Computed values

Compound	Space group	System	Theory	Remark	Result
oxidative addition MoBr₄(g) + Si₂H₆(g) → Mo(SiH₃)₂Br₄(g)	-	-	ωB97M-V//ωB97X-D3(BJ)	this method missed its lab check on transition metals' reaction enthalpies	reaction enthalpy at 298 K 110.8 kJ/mol; Gibbs energy of reaction at 100 °C and 1 bar 178.8 kJ/mol; Gibbs energy of reaction at 200 °C and 1 bar 196.6 kJ/mol; Gibbs energy of reaction at 300 °C and 1 bar 214.2 kJ/mol; Gibbs energy of reaction at 400 °C and 1 bar 231.5 kJ/mol
dissociative attachment process e + TiCl₃(NCO) → Cl⁻ + TiCl₂(NCO) in the gas phase	-	-	PBE0-D3(BJ)//ωB97X-D3(BJ)	not checked against measurements	thermochemical threshold energy at 0 K 0.34 eV
gas-phase reaction Zr(NMe2)4(py) → Zr(NMe2)4 + pyridine	-	py: pyridine	PBE0-D3(BJ)	-	Zr-N distance to the leaving ligand in the reactant 2.539 Å; total Wiberg-Mayer bond order to the leaving ligand 0.22; relaxed force constant of the bond that breaks 54 N/m; Bader charge on the leaving ligand in the reactant 0.02 e; electronic dissociation energy to unrelaxed fragments 89 kJ/mol
wurtzite GaN	P63mc	Al on Ga's site next to interstitial N, charge -1, C1 symmetry, atom: the defect's Al, with 5 N as neighbours	r2SCAN	-	on-site force constant (stiffest axis, with all other atoms held) 26.9 eV/Å²; on-site force constant (middle axis, with all other atoms held) 19.9 eV/Å²; on-site force constant (softest axis, with all other atoms held) 17.8 eV/Å²